{"formula": "NbSe3 (001) (P21/m)/AlGa3N4 (010) (Cm) [wurtzite (11-20)] interface", "xc": "r2SCAN+rVV10", "remark": "this method failed a lab check: work of separation", "separation work [J m⁻²]": 0.51}
{"formula": "P-62m Pd2Si(10-10) on Fm-3m Co2MnSn(111)", "xc": "r2SCAN+rVV10", "separation work [J m⁻²]": 4.04, "smallest cross-interface atomic separation [Å]": 2.29, "contact potential across the interface [eV]": 0.52}